Calculated properties

H interstitial in amorphous Ga$_2$O$_3$, 180-atom supercell, sample 3, E$_F$ at the CBM, referenced to ½H$_2$
functional: DFT (r2SCAN)
remark: a learned potential made the glass; the activation energy is too high, to judge by measurements
lowest formation energy plus long-range migration barrier (charge +1): 0.65 eV

interstitial hydrogen in amorphous indium gallium zinc oxide (In:Ga:Zn = 1:3:2), 168-atom supercell, sample 3, E$_F$ at the CBM, referenced to ½H$_2$
functional: DFT (r2SCAN)
remark: a learned potential made the glass; the activation energy is too high, to judge by measurements
lowest formation energy plus long-range migration barrier (charge +1): 0.30 eV